{"formula": "TiTa4Mo5", "sg": "P4/mmm", "xc": "r2SCAN meta-GGA", "electronic density of states near the Fermi level (within about 0.2 eV) [states/eV per atom]": 0.895}
{"formula": "AuCu2", "sg": "I4_1/amd", "case": "(001) surface plane, 11.5 Å film", "xc": "v2-sregTM", "electronic density of states near the Fermi level (within about 0.2 eV) [states/eV per atom]": 0.269}
{"formula": "Mg2TiAu3", "sg": "P4/mmm", "case": "(101) surface, 6.0 Å film", "xc": "r2SCAN meta-GGA", "remark": "doubtful", "electronic density of states near the Fermi level (within about 0.2 eV) [states/eV per atom]": 0.545, "DOS spin polarization near EF [%]": 16.21}
{"formula": "PdAuIn", "sg": "R-3m", "xc": "HSEsol+SOC", "electronic density of states near the Fermi level (within about 0.2 eV) [states/eV per atom]": 0.347}
{"formula": "ScCrO4", "sg": "I4_1/amd", "case": "(110) surface plane, 7.2 Å film", "xc": "DFT (PBEsol)", "electronic density of states near the Fermi level (within about 0.2 eV) [states/eV per atom]": 0.520, "DOS spin polarization near EF [%]": 95.47, "largest on-site spin moment [μB]": 1.324}
{"formula": "Co2Al3", "sg": "R-3m", "case": "(10-11) surface, 7.1 Å film", "xc": "r²SCAN+rVV10", "electronic density of states near the Fermi level (within about 0.2 eV) [states/eV per atom]": 0.410, "DOS spin polarization near EF [%]": -1.13, "largest on-site spin moment [μB]": 1.807}
{"formula": "CrP2", "case": "(100) film, about 7 Å thick", "xc": "WC", "electronic density of states near the Fermi level (within about 0.2 eV) [states/eV per atom]": 0.540}
{"formula": "CaPd4Ge2", "sg": "P42/mnm", "case": "(001) surface, 3.9 Å film", "xc": "HSE06 hybrid DFT", "electronic density of states near the Fermi level (within about 0.2 eV) [states/eV per atom]": 0.440}
{"formula": "LaNi3Zn2", "case": "film, in (110) orientation,, about 12 Å thick (on the ordered crystal's own axes), with Pt for the outermost Ni", "xc": "DFT (PBEsol)", "electronic density of states near the Fermi level (within about 0.2 eV) [states/eV per atom]": 0.618}
{"formula": "C54 titanium digermanide", "case": "(001) surface plane, 8.7 Å film", "xc": "DFT-LDA", "electronic density of states near the Fermi level (within about 0.2 eV) [states/eV per atom]": 0.942}
{"formula": "MnPt5", "sg": "Cmmm", "case": "(100) surface plane, 7.7 Å film", "xc": "MGGAC", "electronic density of states near the Fermi level (within about 0.2 eV) [states/eV per atom]": 0.868, "DOS spin polarization near EF [%]": 9.88, "largest on-site spin moment [μB]": 4.329}
{"formula": "Hf6Si2P", "sg": "P-62m", "xc": "SOGGA", "electronic density of states near the Fermi level (within about 0.2 eV) [states/eV per atom]": 0.276}
{"formula": "Mg3Ir2RhGa3", "sg": "P-62m", "xc": "DFT (PBEsol)", "remark": "doubtful", "electronic density of states near the Fermi level (within about 0.2 eV) [states/eV per atom]": 0.375}
{"formula": "RuCuAl3", "sg": "I4mm", "case": "(110) surface, 8.8 Å film", "xc": "DFT (PBEsol)", "remark": "doubtful", "electronic density of states near the Fermi level (within about 0.2 eV) [states/eV per atom]": 0.395}
{"formula": "Cr2As", "sg": "P4/nmm", "case": "(100) surface, 5.2 Å film", "xc": "PBEsol+SOC", "remark": "doubtful", "electronic density of states near the Fermi level (within about 0.2 eV) [states/eV per atom]": 0.839, "largest on-site spin moment [μB]": 2.905, "largest single-atom μ_orb (magnitude) [μB]": 0.012}
{"formula": "NbPdSi", "sg": "Pnma", "case": "(010) surface plane, 9.4 Å film", "xc": "r²SCAN+D3(BJ)-ATM", "electronic density of states near the Fermi level (within about 0.2 eV) [states/eV per atom]": 0.699}
{"formula": "iridium monoboride", "sg": "Cmcm", "case": "(100) surface plane, 10.1 Å film", "xc": "DFT (PBEsol)", "electronic density of states near the Fermi level (within about 0.2 eV) [states/eV per atom]": 0.341}
{"formula": "Ir4Rh", "sg": "R-3m", "xc": "r²SCAN+SOC", "electronic density of states near the Fermi level (within about 0.2 eV) [states/eV per atom]": 0.959}
{"formula": "scandium monochloride", "sg": "R-3m", "case": "freestanding sheet, 2 layers", "xc": "LDA (VWN)", "electronic density of states near the Fermi level (within about 0.2 eV) [states/eV per atom]": 1.831}
{"formula": "V4AuCuC2", "sg": "P-6m2", "xc": "GAM", "electronic density of states near the Fermi level (within about 0.2 eV) [states/eV per atom]": 0.733}
{"formula": "LaRhNiAl2", "sg": "P4/nmm", "case": "(100) surface plane, 8.5 Å film", "xc": "DFT (PBEsol)", "electronic density of states near the Fermi level (within about 0.2 eV) [states/eV per atom]": 0.785}
{"formula": "tellurium", "sg": "Pm-3m", "xc": "OFR2", "electronic density of states near the Fermi level (within about 0.2 eV) [states/eV per atom]": 0.579, "mean Fermi velocity ⟨vF⟩ [10⁵ m/s]": 15.13}
{"formula": "In2VO5", "sg": "Cmcm", "case": "(001) surface plane, 5.1 Å film", "xc": "r²SCAN+D3(BJ)-ATM", "electronic density of states near the Fermi level (within about 0.2 eV) [states/eV per atom]": 0.221, "DOS spin polarization near EF [%]": 61.22, "largest on-site spin moment [μB]": 0.621}
{"formula": "TiPd", "case": "film, in (100) orientation,, about 11 Å thick, with Pt for the outermost Pd", "xc": "DFT-LDA", "electronic density of states near the Fermi level (within about 0.2 eV) [states/eV per atom]": 1.200}
{"formula": "Y2RhSn", "sg": "P2_1/m", "case": "(100) surface plane, 11.6 Å film", "xc": "TASK", "electronic density of states near the Fermi level (within about 0.2 eV) [states/eV per atom]": 0.562}
{"formula": "NiAu2In", "sg": "I4/mmm", "xc": "HSE06 hybrid DFT", "electronic density of states near the Fermi level (within about 0.2 eV) [states/eV per atom]": 0.336, "mean Fermi velocity ⟨vF⟩ [10⁵ m/s]": 11.22}
{"formula": "Nb2CN", "sg": "P3m1", "case": "(11-20) surface plane, 6.2 Å film", "xc": "DFT (PBEsol)", "electronic density of states near the Fermi level (within about 0.2 eV) [states/eV per atom]": 0.517}
{"formula": "yttrium disilicide", "sg": "P6/mmm", "case": "(10-11) surface plane, 13.1 Å film", "xc": "MS-PBEl", "electronic density of states near the Fermi level (within about 0.2 eV) [states/eV per atom]": 0.521}
{"formula": "Au2Sn", "sg": "I4/mmm", "case": "(101) surface plane, 13.6 Å film", "xc": "WC", "electronic density of states near the Fermi level (within about 0.2 eV) [states/eV per atom]": 0.342}
{"formula": "Ti4PtZn", "case": "film, in (101) orientation,, about 9 Å thick", "xc": "DFT (PBEsol)", "electronic density of states near the Fermi level (within about 0.2 eV) [states/eV per atom]": 1.031}
{"formula": "Ag4Al3", "sg": "Immm", "xc": "PBEsol+D3(BJ)", "electronic density of states near the Fermi level (within about 0.2 eV) [states/eV per atom]": 0.290}
{"formula": "TaNb2VN4", "sg": "P-6m2", "case": "(11-20) surface plane, 5.8 Å film", "xc": "DFT (PBEsol)", "remark": "doubtful", "electronic density of states near the Fermi level (within about 0.2 eV) [states/eV per atom]": 0.557}